Computed values

Compound	System	Theory	Remark	Result
interstitial O atom near the interface of a SiO2 layer on Si(001)	0.4 Å deep in the Si from interface 1, bonds to 2 Si at charge +2 vs. 2 Si at charge -2	HSE	one site in one model; one charge is only metastable; includes a wider rearrangement of the stack; its rebonding leaves an atom further out short of a bond; the defect moves or rebonds away from this site; this method missed its lab check; includes rebonding	vertical (Franck–Condon) transition level from charge state -1 to 0, above EV of Si 0.33 eV; reorganisation energy released in charge state 0 after vertical charge transition from -1 2.97 eV; ΔQ between the relaxed geometries of charge states 0 and -1 13.1 amu^½ Å
V_Si near the interface of HfO2 over SiO2 on Si(110)	0.8 Å into the Si from interface 1, the upper (110) face of Si against SiO2, at a site bonded to 1 O + 3 Si	HSE	one site in one model; one charge is only metastable; includes a wider rearrangement of the stack; the carrier is trapped on other atoms nearby; this method missed its lab check; includes rebonding	vertical (Franck–Condon) transition level from charge state -2 to -1, above EV of Si 0.48 eV; reorganisation energy released in charge state -1 after vertical charge transition from -2 1.00 eV; ΔQ between the relaxed geometries of charge states -1 and -2 22.3 amu^½ Å
oxygen vacancy near the interface of silicon (001) with Si2N2O	z = 1.8 Å into a-Si2N2O (z = 0 at interface 2), bonding neighbors: 2 Si	HSE	one site in one model; the defect moves or rebonds away from this site; its rebonding leaves an atom further out short of a bond; this method missed its lab check	vertical (Franck–Condon) transition level from charge state +1 to 0, above EV of Si 0.91 eV; reorganisation energy released in charge state 0 after vertical charge transition from +1 0.27 eV; vertical (Franck–Condon) transition level from charge state 0 to +1, above EV of Si 0.29 eV; reorganisation energy released in charge state +1 after vertical charge transition from 0 0.36 eV; ΔQ between the relaxed geometries of charge states +1 and 0 2.4 amu^½ Å